{"compound": "Nb2SnS4", "space_group": "R-3m, #166", "system": "(0001) surface plane", "method": "r2SCAN+rVV10", "surface energy [J/m2]": 0.23}
{"compound": "orthorhombic MgSiN2", "space_group": "Pna21", "system": "(100) surface", "method": "G₀W₀@r2SCAN, with the vacuum from r2SCAN", "electron affinity by G0W0 at the most stable face [eV]": 0.73, "ionisation energy by G0W0 at the most stable face [eV]": 7.01}